Calculated properties

According to r2SCAN + SOC, Ca$_{3}$CoN$_{3}$ [Cmcm] has a Co orbital moment for magnetization along the b axis of 0.055 μ_B and an orbital contribution to the Co magnetic moment with spins oriented along the c axis of 0.012 μ_B.
According to r2SCAN + SOC, Sc2TiCu [P4/mmm] has an orbital contribution to the Ti magnetic moment with spins oriented along the c axis of -0.014 μ_B and a μ$_{orb}$ of Ti (spins ∥ a) of -0.018 μ_B.